DFT results

formula & symmetry & system & observed & method & remark & result \\
\hline
Li3VF7 & R3m & - & - & PBE+U & - & maximum spin magnetic moment on a single atom 0.990 μ_B \\
CoNiGeSi & P4mm & +1.5% biaxial strain in the (100) plane & - & PET-OMat-S (machine-learned potential) & - & elastic strain energy 1.891 meV/atom; mean in-plane stress σ_∥ (positive = tensile) 1.650 GPa \\
AlVRe2 & F-43m & -1.5% uniaxial strain along [001] & - & GGA-PBEsol & - & volume per atom 14.0 Å3/atom \\
Cu2GaAlO4 & P-3m1 & +1% uniaxial strain along [11-20] & - & LDA & - & elastic strain energy 0.763 meV/atom; uniaxial normal stress (compression negative) 2.375 GPa \\
α-Mg & - & -1.6% biaxial strain in the (11-20) plane & - & vdW-DF-cx & - & min. optical phonon freq. at Γ (imag. as negative) 130.1 1/cm \\
CsMoF3 & Pm-3m & - & - & SCAN & - & calculated E_g 0.00 eV \\
Hf2TiSe6 & - & two-dimensional crystal, +2% uniaxial strain along a shortest lattice vector, other dimensions held & - & PET-OMat-S (machine-learned potential) & - & elastic strain energy 3.119 meV/atom; 2D uniaxial stress σ (positive in tension) 1.246 N/m \\
wurtzite ZnS & P63mc & +2% biaxial strain in the (10-10) plane, other dimensions held & unstrained ZnS (2H, P63mc): band gap 3.91 eV (2 K, gap at Gamma) & PBE+D3(BJ) & - & calculated E_g (direct) 1.831 eV \\
B2TaNbO8 & I-4m2 & - & - & LDA & without LO-TO splitting & ω_max(Γ) 1008 1/cm \\
In2AsSb & P3m1 & at 4.5 GPa & - & optB88-vdW & without LO-TO splitting & ω_max(Γ) 217 1/cm \\
cubic PbZrO3 & - & - & PbZrO3 (orthorhombic (I), Pbam): bulk modulus 154 GPa (Birch-Murnaghan fit with K' fixed at 4, high-pressure X-ray diffraction) & rVV10 & - & compression modulus 158 GPa \\
WTiSi2 & Pm & - & - & PET-MAD-S 1.6 (machine-learned potential) & doubtful: it relaxed to a cell whose proportions differ from the given one's by over 8% & compression modulus 181 GPa \\